Calculated properties

At the r2SCAN meta-GGA level, YPt2Al (space group P6_3/mmc) shows a resistivity from phonons at 300 K (in the basal plane) of 16.48 μΩ cm, a resistivity from phonons at 300 K (along c) of 22.71 μΩ cm, an electron-phonon coupling constant λ of 0.361 and an electrons' mean free path at 300 K of 8.257 nm.
At the r2SCAN meta-GGA level, Hf2Ti2CN3 (space group P-3m1) shows a resistivity from phonons at 300 K (in the basal plane) of 44.90 μΩ cm, a resistivity from phonons at 300 K (along c) of 17.05 μΩ cm, an electron-phonon coupling constant λ of 0.521 and an electrons' mean free path at 300 K of 5.179 nm.